Simulation summary

| Compound | Space group | Functional | Result |
|---|---|---|---|
| tetragonal V3MoCr2 intermetallic | P4/mmm, #123 | r2SCAN | Bader volume averaged over V sites 11.3 Å³; Bader volume averaged over Mo sites 17.6 Å³; Bader volume averaged over Cr sites 14.1 Å³ |
| Sc2HfNbN4 | P2/m | r2SCAN | Bader volume averaged over Sc sites 8.7 Å³; Bader volume averaged over Hf sites 10.6 Å³; Bader volume averaged over Nb sites 11.6 Å³; Bader volume averaged over N sites 12.5 Å³ |
| cubic La3Cu3Sb4 (lanthanum copper antimonide) | I-43d, #220 | r2SCAN | Bader volume averaged over La sites 22.1 Å³; Bader volume averaged over Cu sites 16.2 Å³; Bader volume averaged over Sb sites 31.7 Å³ |
| Ir3Si2 | P-3m1 | r2SCAN | Bader volume averaged over Ir sites 18.7 Å³; Bader volume averaged over Si sites 7.2 Å³ |
| tetragonal NpOsPN | P4/nmm, #129 | r2SCAN | Bader volume averaged over Np sites 17.7 Å³; Bader volume averaged over Os sites 17.5 Å³; Bader volume averaged over P sites 16.3 Å³; Bader volume averaged over N sites 11.9 Å³ |
| orthorhombic Mg3Zn2In intermetallic | Cmmm, #65 | r2SCAN | Bader volume averaged over Mg sites 6.9 Å³; Bader volume averaged over Zn sites 30.0 Å³; Bader volume averaged over In sites 34.9 Å³ |
| tetragonal TiAgZn2 intermetallic | P4/mmm, #123 | r2SCAN | Bader volume averaged over Ti sites 12.3 Å³; Bader volume averaged over Ag sites 17.4 Å³; Bader volume averaged over Zn sites 16.1 Å³ |
| orthorhombic TiVRu intermetallic | Cmcm, #63 | r2SCAN | Bader volume averaged over Ti sites 10.0 Å³; Bader volume averaged over V sites 12.8 Å³; Bader volume averaged over Ru sites 19.4 Å³ |
| orthorhombic Rb3AuAt2 | Immm, #71 | r2SCAN+rVV10 | Bader volume averaged over Rb sites 30.8 Å³; Bader volume averaged over Au sites 56.9 Å³; Bader volume averaged over At sites 68.9 Å³ |
| tetragonal Pt2ZnAl2 intermetallic | P4/mbm, #127 | r2SCAN | Bader volume averaged over Pt sites 25.7 Å³; Bader volume averaged over Zn sites 14.1 Å³; Bader volume averaged over Al sites 5.4 Å³ |
| cubic Ba4O3F | Pm-3m, #221 | r2SCAN | Bader volume averaged over Ba sites 25.8 Å³; Bader volume averaged over O sites 17.3 Å³; Bader volume averaged over F sites 13.9 Å³ |
| tetragonal Sc3NiZn2 intermetallic | P4/mmm, #123 | r2SCAN | Bader volume averaged over Sc sites 11.8 Å³; Bader volume averaged over Ni sites 22.2 Å³; Bader volume averaged over Zn sites 23.6 Å³ |